| crystal | symmetry | theory | density of states N(E) averaged over approximately E_F ± 0.4 eV [states/eV per atom] | DOS spin polarization near E_F [%] | largest local spin magnetic moment μ_spin [Bohr magnetons] |
|---|---|---|---|---|---|
| MnFe4B2P | Fmmm | r2SCAN meta-GGA | 0.529 | -22.45 | 2.766 |